Computed values

[ωB97M-V/C-PCM//B3LYP-D4 with no outer waters] ligand substitution in water (H2P2O7²⁻ + [Fe(H2O)6]³⁺ ⇌ [Fe(H2P2O7)(H2O)4]⁺ + 2 H2O), ligand, in any protonation state: pyrophosphate (remark: the same calculation in ωB97M-V/SMD missed its lab check): log10 of the binding constant at 25 °C = 37.3
[PBE0-D3(BJ)/SMD//B3LYP-D4 with no outer waters] the aqueous equilibrium [Bi(H2O)8]³⁺ + NH3 ⇌ [Bi(NH3)(H2O)7]³⁺ + H2O (remark: the same calculation in ωB97M-V/SMD missed its lab check; the method's mean absolute error on like measurements is 8.8 log units): log10 of the binding constant at 25 °C = 5.5
[LC-ωPBE-D3(BJ)/SMD//B3LYP-D4 with no outer waters] displacement of 2 H2O from aqueous [Sc(H2O)7]³⁺ by one C5H7O2⁻ anion to form [Sc(C5H7O2)(H2O)5]²⁺, ligand, in any protonation state: acetylacetonate (remark: the same calculation in ωB97M-V/SMD missed its lab check; the method's mean absolute error on like measurements is 8.8 log units): log10 of the binding constant at 25 °C = 21.9
[LC-ωPBE-D3(BJ)/SMD//B3LYP-D4 with no outer waters] the aqueous equilibrium [ZrF6]²⁻ + F⁻ ⇌ [ZrF7]³⁻ (remark: the same calculation in ωB97M-V/SMD missed its lab check; the method's mean absolute error on like measurements is 8.8 log units): log10 of the binding constant at 25 °C = -4.3
[r2SCAN-D4/SMD//B3LYP-D4 with no outer waters] reaction [PtCl3(H2O)]⁻ + Cl⁻ ⇌ [PtCl4]²⁻ + H2O in aqueous solution (remark: the same calculation in ωB97M-V/SMD missed its lab check; the method's mean absolute error on like measurements is 8.8 log units): log10 of the binding constant at 25 °C = 7.0
[ωB97M-V/SMD//B3LYP-D4 with no outer waters] [Fe(H2O)6]²⁺ + C2H4NO2⁻ = [Fe(C2H4NO2)(H2O)4]⁺ + 2 H2O (aqueous), ligand, in any protonation state: glycinate (remark: this method missed its lab check; the method's mean absolute error on like measurements is 8.1 log units): log10 of the binding constant at 25 °C = 12.4, standard Gibbs energy of reaction at 25 °C = -70.6 kJ/mol
[LC-ωPBE-D3(BJ)/SMD//B3LYP-D4 with no outer waters] the aqueous equilibrium [Al(H2O)6]³⁺ + C7H5O2⁻ ⇌ [Al(C7H5O2)(H2O)5]²⁺ + H2O, ligand, in any protonation state: benzoate (remark: the same calculation in ωB97M-V/SMD missed its lab check; the method's mean absolute error on like measurements is 8.8 log units): log10 of the binding constant at 25 °C = 13.1
[ωB97M-V/SMD//B3LYP-D4 with no outer waters] reaction [Ga(HO2)2(H2O)4]⁺ + HO2⁻ ⇌ [Ga(HO2)3(H2O)2] + 2 H2O in aqueous solution, ligand, in any protonation state: peroxide (remark: this method missed its lab check; the method's mean absolute error on like measurements is 8.1 log units): log10 of the binding constant at 25 °C = 15.8, standard Gibbs energy of reaction at 25 °C = -90.3 kJ/mol
[ωB97M-V/SMD//B3LYP-D4 with no outer waters] ligand-exchange equilibrium [Pb(H2O)6]²⁺ + C6H5N3 ⇌ [Pb(C6H5N3)(H2O)4]²⁺ + 2 H2O in water, ligand, in any protonation state: benzotriazole (remark: this method missed its lab check; the method's mean absolute error on like measurements is 8.1 log units): log10 of the binding constant at 25 °C = -1.6, standard Gibbs energy of reaction at 25 °C = 9.2 kJ/mol
[ωB97M-V/SMD//B3LYP-D4 with 12 explicit outer waters plus a DLPNO-CCSD(T) correction found without them] ligand exchange reaction [Ga(H2O)6]³⁺ + NO3⁻ → [Ga(NO3)(H2O)5]²⁺ + H2O in water, ligand, in any protonation state: nitrate (remark: the same calculation in ωB97M-V/SMD missed its lab check; the method's mean absolute error on like measurements is 2.3 log units): log10 of the binding constant at 25 °C = 0.7
[r2SCAN-D4/SMD//B3LYP-D4 with 12 explicit outer waters] aqueous equilibrium [Cu(C3H2O4)(H2O)2]⁻ + C3H2O4²⁻ ⇌ [Cu(C3H2O4)2(H2O)]³⁻ + H2O, ligand, in any protonation state: malonate (remark: the same calculation in ωB97M-V/SMD missed its lab check; the method's mean absolute error on like measurements is 1.9 log units): log10 of the binding constant at 25 °C = -3.0
[ωB97M-V/C-PCM//B3LYP-D4 with no outer waters] aqueous equilibrium [Fe(H2O)6]³⁺ + C10H12N2O8⁴⁻ ⇌ [Fe(C10H12N2O8)(H2O)]⁻ + 5 H2O, ligand, in any protonation state: ethylenediaminetetraacetate (remark: the same calculation in ωB97M-V/SMD missed its lab check; a ligand is largely a radical, so the oxidation state is only formal): log10 of the binding constant at 25 °C = 95.6
[r2SCAN-D4/SMD//B3LYP-D4 with no outer waters] ligand exchange reaction [Cr(H2O)6]³⁺ + HO2⁻ → [Cr(HO2)(H2O)5]²⁺ + H2O in water, ligand, in any protonation state: peroxide (remark: the same calculation in ωB97M-V/SMD missed its lab check; the method's mean absolute error on like measurements is 8.8 log units): log10 of the binding constant at 25 °C = 25.6
[PBE0-D3(BJ)/SMD//B3LYP-D4 with 12 explicit outer waters] aqueous ligand exchange [Co(H2O)6]²⁺ + F⁻ → [CoF(H2O)5]⁺ + H2O (remark: the same calculation in ωB97M-V/SMD missed its lab check; the method's mean absolute error on like measurements is 2.2 log units): log10 of the binding constant at 25 °C = 3.1
[r2SCAN-D4/SMD//B3LYP-D4 with no outer waters] complexation equilibrium [Ni(H2O)6]²⁺ + CO3²⁻ ⇌ [Ni(CO3)(H2O)4] + 2 H2O in water, ligand, in any protonation state: carbonate (remark: the same calculation in ωB97M-V/SMD missed its lab check; the method's mean absolute error on like measurements is 8.8 log units): log10 of the binding constant at 25 °C = 19.1
[DLPNO-CCSD(T)/CBS//B3LYP-D4 plus ωB97M-V/SMD solvation with no outer waters] the aqueous equilibrium [Cd(H2O)7]²⁺ + Cl⁻ ⇌ [CdCl(H2O)5]⁺ + 2 H2O (remark: the same calculation in ωB97M-V/SMD missed its lab check; the method's mean absolute error on like measurements is 9.5 log units): log10 of the binding constant at 25 °C = 13.0
[PBE0-D3(BJ)/SMD//B3LYP-D4 with 12 explicit outer waters] formation of [Ru(C3H2O4)2(H2O)2]⁻ from [Ru(C3H2O4)(H2O)4]⁺ and C3H2O4²⁻ in aqueous solution with release of 2 H2O, ligand, in any protonation state: malonate (remark: the same calculation in ωB97M-V/SMD missed its lab check; the method's mean absolute error on like measurements is 2.2 log units): log10 of the binding constant at 25 °C = 7.6
[ωB97M-V/C-PCM//B3LYP-D4 with no outer waters] the aqueous equilibrium [Fe(H2O)6]³⁺ + I⁻ ⇌ [FeI(H2O)5]²⁺ + H2O (remark: the same calculation in ωB97M-V/SMD missed its lab check): log10 of the binding constant at 25 °C = 9.5
[ωB97M-V/SMD//B3LYP-D4 with 12 explicit outer waters] ligand-exchange equilibrium [Ni(H2O)6]²⁺ + C4H13N3 ⇌ [Ni(C4H13N3)(H2O)3]²⁺ + 3 H2O in water, ligand, in any protonation state: diethylenetriamine (remark: this method missed its lab check; the method's mean absolute error on like measurements is 1.8 log units): log10 of the binding constant at 25 °C = 15.6, standard Gibbs energy of reaction at 25 °C = -88.9 kJ/mol
[PBE0-D3(BJ)/SMD//B3LYP-D4 with 12 explicit outer waters] aqueous ligand substitution [Bi(H2O)8]³⁺ + C2H7NO → [Bi(C2H8NO)(OH)(H2O)5]³⁺ + 2 H2O, ligand, in any protonation state: ethanolamine (remark: the same calculation in ωB97M-V/SMD missed its lab check; the method's mean absolute error on like measurements is 2.2 log units): log10 of the binding constant at 25 °C = 6.7
[PBE0-D3(BJ)/SMD//B3LYP-D4 with no outer waters] ligand exchange reaction [Al(H2O)6]³⁺ + NO2⁻ → [Al(NO2)(H2O)5]²⁺ + H2O in water, ligand, in any protonation state: nitrite (remark: the same calculation in ωB97M-V/SMD missed its lab check; the method's mean absolute error on like measurements is 8.8 log units): log10 of the binding constant at 25 °C = 6.8
[r2SCAN-D4/SMD//B3LYP-D4 with 12 explicit outer waters] complexation equilibrium [Co(H2O)6]²⁺ + H2P2O7²⁻ ⇌ [Co(H2P2O7)(H2O)4] + 2 H2O in water, ligand, in any protonation state: pyrophosphate (remark: the same calculation in ωB97M-V/SMD missed its lab check; the method's mean absolute error on like measurements is 1.9 log units): log10 of the binding constant at 25 °C = 2.4
[ωB97M-V/C-PCM//B3LYP-D4 with no outer waters] solution-phase step [Sn(H2O)5]²⁺ + NH3 → [Sn(NH3)(H2O)5]²⁺ (solvent: water) (remark: the same calculation in ωB97M-V/SMD missed its lab check): log10 of the binding constant at 25 °C = 7.7
[ωB97M-V/SMD//B3LYP-D4 with 12 explicit outer waters] [Mn(NH3)4(H2O)2]²⁺ + NH3 ⇌ [Mn(NH3)5(H2O)]²⁺ + H2O in water (remark: this method missed its lab check; the method's mean absolute error on like measurements is 1.8 log units): log10 of the binding constant at 25 °C = 0.4, standard Gibbs energy of reaction at 25 °C = -2.4 kJ/mol
[ωB97M-V/SMD//B3LYP-D4 with no outer waters] the aqueous equilibrium [Ru(H2O)6]³⁺ + C3H3NS ⇌ [Ru(C3H3NS)(H2O)5]³⁺ + H2O, ligand, in any protonation state: thiazole (remark: this method missed its lab check; the method's mean absolute error on like measurements is 8.1 log units): log10 of the binding constant at 25 °C = 7.2, standard Gibbs energy of reaction at 25 °C = -40.9 kJ/mol
[r2SCAN-D4/SMD//B3LYP-D4 with no outer waters] [Ca(H2O)9]²⁺ + C2H3O2⁻ = [Ca(C2H3O2)(H2O)6]⁺ + 3 H2O (aqueous), ligand, in any protonation state: acetate (remark: the same calculation in ωB97M-V/SMD missed its lab check; the method's mean absolute error on like measurements is 8.8 log units): log10 of the binding constant at 25 °C = 8.3
[r2SCAN-D4/SMD//B3LYP-D4 with no outer waters] ligand exchange reaction [Ga(H2O)6]³⁺ + NCS⁻ → [Ga(NCS)(H2O)5]²⁺ + H2O in water, ligand, in any protonation state: thiocyanate (remark: the same calculation in ωB97M-V/SMD missed its lab check; the method's mean absolute error on like measurements is 8.8 log units): log10 of the binding constant at 25 °C = 10.3
[ωB97M-V/SMD//B3LYP-D4 with 12 explicit outer waters] aqueous ligand substitution [Ru(H2O)6]³⁺ + C10H8N2 → [Ru(C10H8N2)(H2O)4]³⁺ + 2 H2O, ligand, in any protonation state: 2,2′-bipyridine (remark: this method missed its lab check; the method's mean absolute error on like measurements is 1.8 log units): log10 of the binding constant at 25 °C = 17.4, standard Gibbs energy of reaction at 25 °C = -99.4 kJ/mol
[LC-ωPBE-D3(BJ)/SMD//B3LYP-D4 with no outer waters] reaction [Ni(H2O)6]²⁺ + SO4²⁻ ⇌ [Ni(SO4)(H2O)5] + H2O in aqueous solution, ligand, in any protonation state: sulfate (remark: the same calculation in ωB97M-V/SMD missed its lab check; the method's mean absolute error on like measurements is 8.8 log units): log10 of the binding constant at 25 °C = 11.0
[ωB97M-V/SMD//B3LYP-D4 with no outer waters] [Ru(H2O)6]³⁺(aq) + C7H6N2(aq) ⇌ [Ru(C7H6N2)(H2O)5]³⁺(aq) + H2O, ligand, in any protonation state: benzimidazole (remark: this method missed its lab check; the method's mean absolute error on like measurements is 8.1 log units): log10 of the binding constant at 25 °C = 10.7, standard Gibbs energy of reaction at 25 °C = -61.4 kJ/mol
[PBE0-D3(BJ)/SMD//B3LYP-D4 with no outer waters] [Ga(H2O)6]³⁺(aq) + CH4N2O(aq) ⇌ [Ga(CH4N2O)(H2O)5]³⁺(aq) + H2O, ligand, in any protonation state: urea (remark: the same calculation in ωB97M-V/SMD missed its lab check; the method's mean absolute error on like measurements is 8.8 log units): log10 of the binding constant at 25 °C = 3.0
[r2SCAN-D4/SMD//B3LYP-D4 with 12 explicit outer waters] [Ru(NH3)5(H2O)]²⁺ + NH3 ⇌ [Ru(NH3)6]²⁺ + H2O in water (remark: the same calculation in ωB97M-V/SMD missed its lab check; the method's mean absolute error on like measurements is 1.9 log units): log10 of the binding constant at 25 °C = 5.8